Calculated properties

amorphous SiO₂ with 4.1 OH/nm², reaction [C2H3O2]* + Mo(C6H6)2 → [C2H3O2]Mo(C6H6)* + C6H6 at a full inhibitor layer of acetic acid (bound by AcOH + OH* → C2H3O2* + H2O; 3.4 per nm²), less one molecule per cell,, 1.45 nm² cell, gas at 10 Pa
functional: transition-state theory on r2SCAN+rVV10
remark: not checked against measurements; a structure isn't fully relaxed; from a constrained structure, not a true saddle; one patch of a glass that a learned potential made; the slab has a lower form; with estimated vibrations
log10 of the net turnover frequency in s⁻¹ at 150 °C, neglecting competing reactions: -15.0
log10 of the net turnover frequency in s⁻¹ at 250 °C, neglecting competing reactions: -12.3
log10 of the net turnover frequency in s⁻¹ at 350 °C, neglecting competing reactions: -10.4